First-principles data

| Formula | Symmetry | Functional | Mean atomic volume [Å^3/atom] |
|---|---|---|---|
| TaMoSe4 | Cm, No. 8 | rev-vdW-DF2 | 21.0 |